Simulation summary

r²SCAN+rVV10 predicts that a shorted capacitor of wurtzite Al0.67Sc0.33N (0001) between Pt(111) electrodes (8 cation planes thick, ordered alloy with zigzag chains of the rarer cation, fcc Pt strained to fit the film, abrupt single-domain model, with 1/3 N removed and 1/3 O added for each outermost cation at its top interface, polarized toward the top interface, at the interface that the polarization points away from) (remark: not checked against measurements) has a number of contacts from film Al to electrode Pt, normalized by interface area of 21.7 per nm², a d$_{min}$(Al_film–Pt_electrode) of 3.01 angstrom and an avg. contact length, film Al to electrode Pt of 3.04 angstrom.